Q: What does CCSD(T)//ωB97X-D3(BJ) give for the reaction SbClBr(g) + e⁻ → SbBr(g) + Cl⁻(g) (remark: not checked against measurements)?
A: The thermochemical threshold energy at 0 K is -0.41 eV.

Task: estimate the ωB97M-V//ωB97X-D3(BJ) result for the gas-phase dissociative ionization e⁻ + As(CF3)2 → As(CF3) + CF3⁺ + 2 e⁻ (remark: not checked against measurements).
Answer: thermochemical threshold energy at 0 K 11.45 eV

Task: estimate the B2GP-PLYP-D3(BJ)//ωB97X-D3(BJ) result for dissociative electron capture by NbS to give Nb + S⁻ in the gas phase (remark: not checked against measurements).
Answer: thermochemical threshold energy at 0 K 3.57 eV

Q: What does CCSD(T)//ωB97X-D3(BJ) give for electron-impact ion-pair formation from gas-phase ScCl3(CO) producing ScCl3⁻ and CO⁺ (remark: not checked against measurements)?
A: The thermochemical threshold energy at 0 K is 12.98 eV.

Q: What does r2SCAN-D4//ωB97X-D3(BJ) give for the Bi(SiH3)2⁻ + SiH3 channel of dissociative attachment to Bi(SiH3)3 in the gas phase (remark: not checked against measurements)?
A: The thermochemical threshold energy at 0 K is 0.25 eV.

Task: estimate the B2GP-PLYP-D3(BJ)//ωB97X-D3(BJ) result for the gas-phase dissociative ionization e⁻ + SnCl3Br → SnCl2Br⁺ + Cl + 2 e⁻ (remark: not checked against measurements).
Answer: thermochemical threshold energy at 0 K 11.98 eV

Q: What does ωB97M-V//ωB97X-D3(BJ) give for the gas-phase ion-pair formation e⁻ + AlMe2(OEt) → AlMe2⁺ + OEt⁻ + e⁻ (remark: not checked against measurements)?
A: The thermochemical threshold energy at 0 K is 9.47 eV.

Task: estimate the r2SCAN-D4//ωB97X-D3(BJ) result for the gas-phase dissociative electron attachment e⁻ + GeEt2 → GeEt⁻ + C2H5 (remark: not checked against measurements).
Answer: thermochemical threshold energy at 0 K 1.30 eV

Task: estimate the ωB97M-V//ωB97X-D3(BJ) result for I-atom loss on electron ionization of gaseous OsI4 (products: OsI3⁺ + I + 2 e⁻) (remark: not checked against measurements).
Answer: thermochemical threshold energy at 0 K 10.10 eV

Task: estimate the PBE0-D3(BJ)//ωB97X-D3(BJ) result for the gas-phase ion-pair formation e⁻ + Al(OH2) → Al⁻ + H2O⁺ + e⁻ (remark: not checked against measurements; a structure keeps a stray imaginary mode; the neutral has a lower form).
Answer: thermochemical threshold energy at 0 K 12.27 eV

Task: estimate the CCSD(T)//ωB97X-D3(BJ) result for the gas-phase dissociative electron attachment e⁻ + PH(NH2) → PH + NH2⁻ (remark: not checked against measurements; a structure keeps a stray imaginary mode).
Answer: thermochemical threshold energy at 0 K 2.50 eV

Task: estimate the PBE0-D3(BJ)//ωB97X-D3(BJ) result for the gas-phase dissociative electron attachment e⁻ + c-C4H7F → C4H7 (SMILES [CH]1CCC1) + F⁻ (parent molecule: fluorocyclobutane) (remark: not checked against measurements).
Answer: thermochemical threshold energy at 0 K 1.60 eV

Task: estimate the ωB97M-V//ωB97X-D3(BJ) result for the gas-phase dissociative ionization e⁻ + SbF2Br → SbFBr⁺ + F + 2 e⁻ (remark: not checked against measurements).
Answer: thermochemical threshold energy at 0 K 13.07 eV

Q: What does ωB97M-V//ωB97X-D3(BJ) give for dissociative ionization of gaseous SO(OH) to SO⁺ + OH + 2e⁻ by electron impact (remark: not checked against measurements)?
A: The thermochemical threshold energy at 0 K is 13.22 eV.

Q: What does ωB97M-V//ωB97X-D3(BJ) give for the gas-phase dissociative electron attachment e⁻ + WO2H2 → WO2H⁻ + H (remark: not checked against measurements; a ground state's spin is unsure; spin-contaminated)?
A: The thermochemical threshold energy at 0 K is 1.24 eV.

Q: What does PBE0-D3(BJ)//ωB97X-D3(BJ) give for dissociative ionization of gaseous ReOCl into ReCl + O⁺ + 2 e⁻ by electron impact (remark: not checked against measurements; a ground state's spin is unsure)?
A: The thermochemical threshold energy at 0 K is 20.40 eV.

Task: estimate the B2GP-PLYP-D3(BJ)//ωB97X-D3(BJ) result for the gas-phase ion-pair formation e⁻ + SiMe2Ph → SiMePh⁺ + CH3⁻ + e⁻ (remark: not checked against measurements).
Answer: thermochemical threshold energy at 0 K 9.96 eV

Task: estimate the r2SCAN-D4//ωB97X-D3(BJ) result for the gas-phase ion-pair formation e⁻ + GeOI2 → GeI2⁺ + O⁻ + e⁻ (remark: not checked against measurements).
Answer: thermochemical threshold energy at 0 K 11.00 eV

Task: estimate the ωB97M-V//ωB97X-D3(BJ) result for F atom elimination from SiH2F upon gas-phase electron capture to leave the SiH2⁻ anion (remark: not checked against measurements).
Answer: thermochemical threshold energy at 0 K 4.28 eV

Task: estimate the B2GP-PLYP-D3(BJ)//ωB97X-D3(BJ) result for dissociative ionization of gaseous GaBrI into GaI + Br⁺ + 2 e⁻ by electron impact (remark: not checked against measurements).
Answer: thermochemical threshold energy at 0 K 13.34 eV

Task: estimate the B2GP-PLYP-D3(BJ)//ωB97X-D3(BJ) result for the gas-phase dissociative electron attachment e⁻ + GeH2Me2 → GeH2Me⁻ + CH3 (remark: not checked against measurements).
Answer: thermochemical threshold energy at 0 K 2.01 eV

Q: What does CCSD(T)//ωB97X-D3(BJ) give for the gas-phase dissociative ionization e⁻ + HNEt2 → NHEt + C2H5⁺ + 2 e⁻ (parent molecule: diethylamine)?
A: The thermochemical threshold energy at 0 K is 11.55 eV.

Task: estimate the ωB97M-V//ωB97X-D3(BJ) result for the gas-phase ion-pair formation e⁻ + B2(OH)4 → HOBB(OH)2⁺ + OH⁻ + e⁻ (parent molecule: tetrahydroxydiboron) (remark: not checked against measurements; a structure keeps a stray imaginary mode).
Answer: thermochemical threshold energy at 0 K 10.65 eV

Q: What does PBE0-D3(BJ)//ωB97X-D3(BJ) give for the gas-phase ion-pair formation e⁻ + [NbF5]2 → NbF5⁺ + NbF5⁻ + e⁻ (remark: not checked against measurements)?
A: The thermochemical threshold energy at 0 K is 12.13 eV.

Task: estimate the CCSD(T)//ωB97X-D3(BJ) result for the gas-phase dissociative ionization e⁻ + tBuNHNH2 → (CH3)2CNHNH2⁺ + CH3 + 2 e⁻ (parent molecule: tert-butylhydrazine).
Answer: thermochemical threshold energy at 0 K 8.61 eV

Task: estimate the PBE0-D3(BJ)//ωB97X-D3(BJ) result for the gas-phase dissociative ionization e⁻ + Hf(OMe)4(NCMe) → Hf(OMe)3(NCMe)⁺ + OCH3 + 2 e⁻ (NCMe: acetonitrile) (remark: not checked against measurements).
Answer: thermochemical threshold energy at 0 K 8.64 eV

Q: What does CCSD(T)//ωB97X-D3(BJ) give for the gas-phase dissociative electron attachment e⁻ + SH(NEt2) → SH + NEt2⁻ (remark: not checked against measurements)?
A: The thermochemical threshold energy at 0 K is 1.77 eV.

Task: estimate the ωB97M-V//ωB97X-D3(BJ) result for the gas-phase ion-pair formation e⁻ + Hdmamp → dmamp⁺ (rearranged) + H⁻ + e⁻ (parent molecule: 1-dimethylamino-2-methyl-2-propanol, dmamp: 1-dimethylamino-2-methyl-2-propoxyl radical) (remark: not checked against measurements).
Answer: thermochemical threshold energy at 0 K 8.34 eV

Task: estimate the CCSD(T)//ωB97X-D3(BJ) result for the gas-phase ion-pair formation e⁻ + BMe2(OSiH3) → BMe(OSiH3)⁺ + CH3⁻ + e⁻ (remark: not checked against measurements).
Answer: thermochemical threshold energy at 0 K 9.83 eV

Task: estimate the B2GP-PLYP-D3(BJ)//ωB97X-D3(BJ) result for the gas-phase dissociative ionization e⁻ + HfCl2Br → HfCl2 + Br⁺ + 2 e⁻ (remark: not checked against measurements; spin-contaminated).
Answer: thermochemical threshold energy at 0 K 16.24 eV

Q: What does r2SCAN-D4//ωB97X-D3(BJ) give for the gas-phase dissociative ionization e⁻ + IrMeCl2 → IrCl2 + CH3⁺ + 2 e⁻ (remark: not checked against measurements)?
A: The thermochemical threshold energy at 0 K is 12.51 eV.

Q: What does r2SCAN-D4//ωB97X-D3(BJ) give for the reaction TiOCl2(g) + e⁻ → TiOCl(g) + Cl⁻(g) (remark: not checked against measurements)?
A: The thermochemical threshold energy at 0 K is 1.20 eV.